## CaSn$_4$O$_9$ (space group C2)
PBEsol results
V/N: 14.9 Å³/atom

## Mo$_2$SSe$_2$Te (space group C2/m)
HSE06+D3 results
V/N: 20.8 Å³/atom